The (100) face of Sr6Y2Al4O15 [C2] (outermost layer O, subsurface O and Al and, on the other side, outermost layer O, subsurface O and SrYO) was studied in DFT-r2SCAN, where its mean specific surface energy equals 1.19 J/m², its energy of occupied surface states above the valence band maximum equals 0.95 eV, its onset of empty surface states below the bulk CB edge equals 0.46 eV and its mean direction-averaged surface stress (tensile positive) equals 1.1 N/m.
Within DFT-r2SCAN, a carbon atom occupying an aluminum lattice site neighboring a silicon atom occupying an aluminum lattice site in sapphire (aluminium oxide) (remark: C_Al–Si_Al(-3) has rearranged away from the named sites; the host may rearrange around C_Al–Si_Al(-3); the host may rearrange around C_Al(-3)) is found to have a binding energy of the complex (isolated defects minus complex) for (C_{Al}–Si_{Al})′′′ from C_{Al}′′′ + Si_{Al}^{×} of 3.45 eV.